Relaxed structures from a DFT study of Fe on Ga's site next to Li on Ga's site in Ga2O3 (C2/m); on the Ga site with 4 O at a mean 1.84 Å and the Ga site with 6 O at a mean 2.00 Å

They can include metastable forms, forms that only their symmetry keeps from distorting, and reference structures, such as a clean host or a free molecule. Many lattices were held, and may come from another functional. Learned potentials proposed many of the starting structures, and made any amorphous part.

A supercell with the defect (1 Fe, 66 Ga, 1 Li and 102 O atoms, charge -1, net moment 4 μB), relaxed in HSE06:
170
Lattice="-3.3507 -4.5598 -11.2842 -1.3888 -12.1593 5.641 -10.8679 6.0797 -5.6454" pbc="T T T"
Ga -13.497 1.524 -15.275
O -13.089 -4.549 -13.502
O -13.089 -1.525 -13.492
O -13.074 1.519 -13.493
Ga -10.175 0.006 -12.96
Ga -10.172 -3.033 -12.945
O -9.187 -4.553 -12.659
O -9.184 -1.51 -12.654
Ga -13.401 -6.076 -12.339
Ga -13.413 -3.04 -12.329
Ga -13.406 -0.001 -12.339
O -11.535 -6.036 -11.675
O -5.377 -4.543 -11.652
O -11.517 -3.028 -11.653
O -11.514 -0.001 -11.657
O -13.56 -7.584 -10.934
O -7.438 -6.065 -10.923
O -13.576 -4.54 -10.926
O -7.432 -3.033 -10.926
O -13.571 -1.514 -10.919
Ga -11.637 -10.626 -10.221
Ga -11.653 -7.601 -10.229
Ga -5.553 -6.08 -10.248
Ga -11.676 -4.566 -10.243
Ga -5.539 -3.041 -10.243
Ga -11.677 -1.525 -10.245
Ga -11.682 1.514 -10.247
O -9.843 -7.58 -9.945
O -3.635 -6.066 -9.911
O -9.77 -4.571 -9.904
O -9.763 -1.536 -9.914
O -9.772 1.502 -9.914
Li -8.827 -9.089 -9.75
Ga -8.822 -6.157 -9.656
Ga -8.775 -3.063 -9.636
Ga -8.785 -0.016 -9.613
O -12.077 -12.169 -9.071
O -12.115 -9.113 -9.077
O -5.89 -7.587 -9.075
O -12.084 -6.058 -9.073
O -5.884 -4.553 -9.083
O -12.025 -3.041 -9.083
O -5.883 -1.523 -9.078
O -12.009 -0.009 -9.089
O -12.004 3.036 -9.09
O -8.325 -6.093 -7.863
O -8.309 -3.039 -7.859
O -8.33 -12.123 -7.835
O -8.321 -0.002 -7.843
O -8.379 -8.95 -7.71
Ga -5.438 -10.64 -7.302
Ga -11.567 -9.118 -7.343
Ga -5.437 -7.598 -7.311
Ga -11.575 -6.072 -7.322
Ga -5.436 -4.561 -7.311
Ga -11.566 -3.044 -7.31
Ga -5.437 -1.523 -7.301
Ga -11.566 -0.01 -7.31
Ga -11.561 3.041 -7.31
O -4.45 -12.156 -7.007
O -10.579 -10.628 -7.004
O -4.461 -9.117 -6.999
O -10.582 -7.596 -6.999
O -4.454 -6.079 -7.009
O -10.569 -4.564 -7.024
O -4.451 -3.043 -7.014
O -10.566 -1.531 -7.027
O -10.579 1.513 -7.028
O -10.564 4.561 -7.03
Ga -8.657 -13.672 -6.703
Fe -8.673 -7.616 -6.69
Ga -8.656 -4.56 -6.727
Ga -2.533 -3.039 -6.694
Ga -8.663 -1.524 -6.691
Ga -8.674 1.517 -6.673
Ga -8.689 -10.648 -6.638
O -6.769 -13.669 -6.009
O -6.786 -10.623 -6.006
O -12.9 -9.117 -6.021
O -6.782 -7.603 -6.002
O -12.904 -6.082 -6.011
O -6.788 -4.577 -6.015
O -6.782 -1.523 -6.007
O -6.781 1.51 -5.997
O -8.827 -12.16 -5.263
O -8.835 -6.153 -5.326
O -2.698 -4.558 -5.292
O -8.829 -3.057 -5.289
O -2.705 -1.521 -5.272
O -8.841 -0.004 -5.276
O -8.843 3.024 -5.274
O -8.833 -9.146 -5.227
Ga -6.93 -12.164 -4.589
Ga -6.938 -9.125 -4.573
Ga -13.074 -7.605 -4.607
Ga -6.929 -6.083 -4.588
Ga -6.947 -3.043 -4.587
Ga -6.944 0.004 -4.589
Ga -6.941 3.052 -4.587
O -5.012 -15.192 -4.274
O -5.019 -12.154 -4.268
O -5.027 -9.111 -4.26
O -11.163 -7.613 -4.279
O -5.027 -6.079 -4.291
O -11.143 -4.574 -4.292
O -5.036 -3.036 -4.295
O -11.163 -1.528 -4.276
O -5.029 0.008 -4.265
O -11.193 1.522 -4.28
Ga -4.017 -13.673 -3.983
Ga -4.033 -10.631 -3.971
Ga -10.192 -9.135 -3.957
Ga -4.034 -7.591 -3.962
Ga -10.173 -6.1 -3.994
Ga -4.042 -4.554 -3.996
Ga -10.172 -3.044 -3.99
Ga -4.048 -1.518 -3.969
Ga -10.2 0.008 -3.991
Ga -10.194 3.035 -3.987
O -7.269 -10.649 -3.427
O -7.28 -7.6 -3.435
O -7.293 -4.57 -3.441
O -7.287 -1.517 -3.44
O -7.283 1.522 -3.433
O -3.541 -4.558 -2.256
O -3.601 -13.67 -2.199
O -3.599 -10.627 -2.193
O -9.719 -9.13 -2.196
O -3.588 -7.584 -2.19
O -9.708 -6.089 -2.227
O -9.72 -3.036 -2.219
O -3.585 -1.528 -2.201
O -3.582 1.523 -2.204
Ga -6.826 -7.595 -1.651
Ga -6.825 -1.517 -1.659
Ga -6.828 -10.64 -1.648
Ga -6.821 -4.558 -1.642
O -5.844 -12.162 -1.363
O -5.844 -9.12 -1.367
O -5.834 -6.08 -1.41
O -11.954 -4.562 -1.381
O -5.833 -3.035 -1.426
Ga -10.038 -4.563 -1.055
Ga -3.932 -12.151 -1.04
Ga -3.933 -9.097 -1.03
Ga -10.047 -7.598 -1.041
Ga -3.927 -6.033 -1.016
Ga -3.923 -3.078 -1.023
Ga -3.924 -0.012 -1.042
O -2.033 -9.136 -0.364
O -8.179 -7.63 -0.376
O -2.009 -6.125 -0.361
O -8.188 -4.56 -0.389
O -2.006 -2.993 -0.366
O -10.207 -6.086 0.347
O -4.029 -4.553 0.267
O -4.093 -10.643 0.37
O -4.094 -7.611 0.376
Ga -2.199 -10.64 1.042
Ga -2.215 -7.593 1.045
Ga -2.27 -4.555 1.04
O -6.42 -9.099 1.391
O -6.473 -6.068 1.379
Ga -5.438 -10.617 1.665
Ga -5.472 -7.513 1.658
O -2.53 -12.161 2.201
O -2.525 -9.126 2.206
O -2.554 -6.08 2.218
Ga -2.077 -12.161 3.977
Ga -2.074 -9.121 3.979

A supercell with the defect (1 Fe, 66 Ga, 1 Li and 102 O atoms, charge -1, net moment 2 μB), relaxed in HSE06:
170
Lattice="-3.3507 -4.5598 -11.2842 -1.3888 -12.1593 5.641 -10.8679 6.0797 -5.6454" pbc="T T T"
Ga -13.506 1.518 -15.268
O -13.069 -4.561 -13.492
O -13.069 -1.526 -13.493
O -13.062 1.516 -13.49
Ga -10.18 -3.027 -12.949
Ga -10.148 0.031 -12.949
O -9.195 -1.517 -12.667
O -9.207 -4.558 -12.65
Ga -13.431 -6.078 -12.335
Ga -13.425 -3.043 -12.334
Ga -13.397 -0.004 -12.333
O -11.534 -6.077 -11.65
O -11.526 -3.047 -11.65
O -5.383 -4.579 -11.648
O -11.518 -0.007 -11.648
O -13.585 -7.597 -10.925
O -7.449 -6.089 -10.909
O -13.585 -4.561 -10.923
O -7.439 -3.082 -10.914
O -13.573 -1.521 -10.924
Ga -5.542 -6.069 -10.252
Ga -11.657 1.515 -10.251
Ga -11.663 -10.634 -10.222
Ga -11.703 -7.595 -10.242
Ga -11.69 -4.559 -10.243
Ga -5.556 -3.028 -10.239
Ga -11.681 -1.52 -10.246
O -9.792 -7.586 -9.942
O -3.627 -6.08 -9.915
O -9.774 -4.569 -9.892
O -9.786 -1.532 -9.898
O -9.747 1.518 -9.912
Ga -8.791 -9.082 -9.601
Ga -8.789 -6.091 -9.61
Ga -8.778 -3.042 -9.635
Ga -8.759 -0.017 -9.644
O -12.03 -12.16 -9.092
O -12.018 -9.1 -9.077
O -5.871 -7.587 -9.101
O -12.021 -6.08 -9.073
O -5.888 -4.565 -9.075
O -12.034 -3.043 -9.084
O -5.863 -1.528 -9.065
O -12.023 0.003 -9.081
O -12.024 3.031 -9.084
O -8.183 -12.247 -7.891
O -8.325 -3.048 -7.852
O -8.279 -8.84 -7.834
O -8.35 -6.117 -7.818
O -8.342 -0.007 -7.848
Ga -5.454 -13.681 -7.309
Ga -5.498 -10.644 -7.271
Ga -11.519 -9.147 -7.296
Ga -5.442 -7.598 -7.329
Ga -11.536 -6.088 -7.308
Ga -5.427 -4.561 -7.304
Ga -11.57 -3.042 -7.314
Ga -5.424 -1.521 -7.302
Ga -11.563 -0.001 -7.309
Ga -11.56 3.04 -7.313
O -4.463 -12.159 -7.031
O -10.579 -10.639 -7.04
O -4.467 -9.118 -7.024
O -10.512 -7.601 -7.011
O -4.448 -6.085 -7.01
O -10.571 -4.557 -7.019
O -4.442 -3.045 -6.994
O -10.582 -1.525 -7.014
O -10.577 1.52 -7.015
O -10.572 4.561 -7.022
Ga -8.653 -13.614 -6.708
Li -8.663 -10.713 -6.688
Ga -8.665 -4.557 -6.694
Ga -2.525 -3.039 -6.69
Ga -8.666 -1.519 -6.696
Ga -8.662 1.521 -6.709
Fe -8.649 -7.626 -6.647
O -6.814 -7.562 -6.051
O -6.75 -13.724 -5.992
O -12.897 -9.101 -6.012
O -12.892 -6.085 -6.023
O -6.779 -4.565 -6.008
O -6.775 -1.527 -6.005
O -6.784 1.518 -6.009
O -6.721 -10.622 -5.919
O -8.809 -8.917 -5.269
O -8.833 -6.131 -5.322
O -2.692 -4.555 -5.277
O -8.831 -3.052 -5.281
O -2.705 -1.513 -5.273
O -8.831 -0.008 -5.279
O -8.825 3.041 -5.292
O -8.811 -12.294 -5.231
Ga -6.979 -12.136 -4.63
Ga -6.96 -9.154 -4.626
Ga -13.079 -7.605 -4.602
Ga -6.925 -6.081 -4.596
Ga -6.939 -3.036 -4.599
Ga -6.945 0.005 -4.597
Ga -6.934 3.045 -4.598
O -5.023 -15.213 -4.267
O -5.035 -9.1 -4.261
O -11.179 -7.6 -4.274
O -5.017 -6.067 -4.28
O -11.138 -4.575 -4.294
O -5.028 -3.037 -4.262
O -11.158 -1.521 -4.28
O -5.035 0.009 -4.267
O -11.149 1.522 -4.28
O -5.046 -12.158 -4.249
Ga -4.065 -13.676 -3.979
Ga -4.069 -10.634 -3.986
Ga -10.158 -9.109 -4.016
Ga -4.04 -7.594 -3.974
Ga -10.17 -6.101 -3.993
Ga -4.025 -4.55 -3.975
Ga -10.177 -3.043 -3.983
Ga -4.047 -1.509 -3.974
Ga -10.172 -0.002 -3.982
Ga -10.159 3.039 -3.987
O -7.339 -10.629 -3.418
O -7.237 -7.589 -3.447
O -7.293 -4.565 -3.447
O -7.287 -1.521 -3.439
O -7.291 1.522 -3.44
O -3.598 -13.677 -2.205
O -3.591 -10.634 -2.21
O -9.719 -9.114 -2.225
O -3.582 -7.589 -2.202
O -9.704 -6.083 -2.222
O -3.593 -4.557 -2.194
O -9.717 -3.041 -2.21
O -3.598 -1.515 -2.197
O -3.593 1.51 -2.198
Ga -6.832 -10.637 -1.667
Ga -6.813 -7.6 -1.669
Ga -6.832 -4.56 -1.667
Ga -6.839 -1.516 -1.66
O -5.84 -12.152 -1.358
O -5.834 -9.123 -1.376
O -5.838 -6.072 -1.367
O -11.962 -4.564 -1.39
O -5.848 -3.038 -1.382
Ga -3.926 -12.152 -1.053
Ga -10.044 -7.601 -1.056
Ga -10.059 -4.565 -1.052
Ga -3.926 -9.116 -1.044
Ga -3.93 -6.079 -1.03
Ga -3.933 -3.033 -1.038
Ga -3.938 0.017 -1.037
O -2.036 -9.125 -0.371
O -8.157 -7.591 -0.374
O -2.035 -6.071 -0.36
O -8.17 -4.56 -0.369
O -2.036 -3.038 -0.373
O -4.086 -10.642 0.366
O -4.087 -7.595 0.356
O -10.209 -6.076 0.354
O -4.096 -4.549 0.382
Ga -2.192 -10.647 1.035
Ga -2.194 -4.557 1.045
Ga -2.212 -7.595 1.062
O -6.42 -9.112 1.346
O -6.39 -6.06 1.405
Ga -5.431 -10.625 1.672
Ga -5.406 -7.602 1.709
O -2.54 -12.161 2.199
O -2.499 -9.137 2.187
O -2.542 -6.064 2.212
Ga -2.088 -12.161 3.976
